Simulation summary

crystal; space group; functional; result
SrCaAsBr; R3m; r²SCAN+rVV10; "magnitude of the Ca quadrupole coupling constant 2.26 MHz; max. NQR freq. (Ca) 0.484 MHz; arsenic electric field gradient (V_zz) 3.97 ×10²¹ V/m²; asymmetry parameter of the electric field gradient at As 0.00; magnitude of the As quadrupole coupling constant 29.9 MHz; max. NQR freq. (As) 14.9 MHz"
Cs6PdSb2; R-3m; r²SCAN+rVV10; "magnitude of the Sb quadrupole coupling constant 75.0 MHz; max. NQR freq. (Sb) 22.5 MHz"
Sc2ZnAs; Amm2; r2SCAN meta-GGA; "magnitude of the As quadrupole coupling constant 39.4 MHz; max. NQR freq. (As) 21.5 MHz"
BaHI2; C2/m; r²SCAN+rVV10; "magnitude of the H quadrupole coupling constant 0.206 MHz; max. NQR freq. (H) 0.159 MHz"
CuInZrTeSe2; Cmcm; r²SCAN+rVV10; "magnitude of the In quadrupole coupling constant 55.2 MHz; max. NQR freq. (In) 9.09 MHz; zirconium electric field gradient (V_zz) 3.18 ×10²¹ V/m²; asymmetry parameter of the electric field gradient at Zr 0.56; magnitude of the Zr quadrupole coupling constant 13.5 MHz; max. NQR freq. (Zr) 3.85 MHz"
CaCl3F12; R3c; r2SCAN meta-GGA; "magnitude of the Cl quadrupole coupling constant 128 MHz; max. NQR freq. (Cl) 63.8 MHz"
CaMgPBr; R-3m; r²SCAN+rVV10; "magnitude of the Br quadrupole coupling constant 10.4 MHz; max. NQR freq. (Br) 5.20 MHz"
La4Co2Ni; I-42d; r2SCAN meta-GGA; "magnitude of the Co quadrupole coupling constant 81.4 MHz; max. NQR freq. (Co) 17.1 MHz; nickel electric field gradient (V_zz) -6.61 ×10²¹ V/m²; asymmetry parameter of the electric field gradient at Ni 0.00; magnitude of the Ni quadrupole coupling constant 25.9 MHz; max. NQR freq. (Ni) 12.9 MHz"
KNaSn2I6; R3; r²SCAN+rVV10; "magnitude of the Na quadrupole coupling constant 0.206 MHz; max. NQR freq. (Na) 0.103 MHz"
BiInSn2Te4; I-4m2; r²SCAN+rVV10; "magnitude of the In quadrupole coupling constant 31.0 MHz; max. NQR freq. (In) 5.17 MHz"
La2Rh3GeSi4; P-4m2; r2SCAN meta-GGA; "magnitude of the Ge quadrupole coupling constant 61.6 MHz; max. NQR freq. (Ge) 10.3 MHz"
Ti4CrGe3; I4/mcm; r2SCAN meta-GGA; "magnitude of the Cr quadrupole coupling constant 3.97 MHz; max. NQR freq. (Cr) 2.02 MHz"